| crystal | case | method | remark | VBM of the upper half of the slab vs. vacuum [eV] | E<sub>CBM</sub> − E<sub>vac</sub> for the slab's top half [eV] |
|---|---|---|---|---|---|
| GaN(0001), with OH on three in four of the top Ga atoms and H2O on the rest, after adsorbing 7.6 HF per nm² | 1.05 nm² cell | r2SCAN+rVV10 | a rebuilt layer, which a real surface needn't reach; the polar slab has an unscreened field; the starting surface has a lower form | -7.43 | -3.82 |